Calculated properties

Q: What does r²SCAN+D3(BJ) give for Sc3InGa2N6 (#146)?
A: The static permittivity is 12.4.

Task: estimate the DFT-PBEsol result for TaSiAs (100) (#129) (8.7 Å thick film).
Answer: mean distance to the nearest neighbour 2.567 Å, distance between the film's outermost nuclei 7.022 Å and shortest distance between two atoms 2.455 Å

Q: What does DFT-PBEsol give for SnGeSb2Te5 (#8)?
A: The lattice constant a is 13.48 Å, the lattice constant b is 6.101 Å and the lattice constant c is 9.489 Å.

Q: What does PET-OMAD-S+D3(BJ) (machine-learned potential) give for ordered GaTe0.25Se0.75 (#10)?
A: The shear modulus (Hill average) is 20.83 GPa, the Young's modulus (Hill average) is 52.58 GPa and the Poisson's ratio (Hill average) is 0.262.

Task: estimate the DFT-PBE result for ScCuSi (#189).
Answer: density of states within about 0.4 eV of the Fermi level 0.248 states/eV per atom

Q: What does DFT-PBEsol give for a neutral S self-interstitial in defect chalcopyrite zinc thiogallate (#82) (35-atom supercell, elemental reference states)?
A: The defect formation energy is 1.94 eV.

Task: estimate the PBE+D3(BJ) result for a nanosheet of TaSnSe4 (#10) (1L nanosheet).
Answer: mean distance to the nearest neighbour 2.625 Å, height between the outermost atoms 3.151 Å, lattice constant a 3.624 Å and lattice constant b 6.750 Å

Q: What does DFT-PBEsol give for B substituting for C (next to 4 Nb and 2 Ta) in TaNbC2 (P4/mmm) (1 in 16)?
A: The lattice constant a is 3.148 Å, the lattice constant c is 4.456 Å, the mean distance from the doped site to its 6 nearest neighbours is 2.244 Å and the change in volume per atom is 0.520 %.

Task: estimate the BLYP result for orthorhombic platinum silicide (001) (11.8 Å thick film) (remark: doubtful: it includes the strain energy of another functional's geometry).
Answer: surface energy 0.92 J/m²

Q: What does DFT (LDA) give for PbSi5C6 (#8)?
A: The hole mass (harmonic mean over directions) is 0.641 m_e.

Task: estimate the DFT-PBE result for a thin (110)-oriented layer of nickel monoaluminide (ca. 8 Å thick, outermost aluminum exchanged for platinum).
Answer: work function 5.14 eV

Task: estimate the DFT (r2SCAN) result for Ge at the Al position (next to 3 As and 1 P) in Al3As2P (#156) (sublattice concentration 1/12).
Answer: lattice constant a 3.973 Å, lattice constant c 9.701 Å, mean distance from the doped site to its 4 nearest neighbours 2.468 Å and change in volume per atom 0.264 %

Task: estimate the DFT (r2SCAN) result for sodium niobate (11-20) (#161) (11.0 Å thick film).
Answer: mean distance to the nearest neighbour 1.964 Å, distance between the film's outermost nuclei 10.22 Å and shortest distance between two atoms 1.778 Å

Q: What does DFT (r2SCAN) give for a neutral Si-site vacancy (site 2 of 2) in HfSi5N8 (#82) (28-atom supercell, elemental reference states) (remark: doubtful: the cell, or its vacuum, may be too small for this result)?
A: The defect formation energy is 8.22 eV.

Q: What does PET-OMat-S+D3(BJ) (machine-learned potential) give for Sb4SSeTe4 (Pm)?
A: The shear modulus (Hill average) is 18.77 GPa, the Young's modulus (Hill average) is 47.41 GPa and the Poisson's ratio (Hill average) is 0.263.

Task: estimate the DFT-PBE result for Cs at the Rb position in RbLuSe2 (#166) (sublattice concentration 1/7).
Answer: lattice constant a 4.169 Å, lattice constant c 24.12 Å, mean distance from the doped site to its 6 nearest neighbours 3.490 Å and change in volume per atom 0.984 %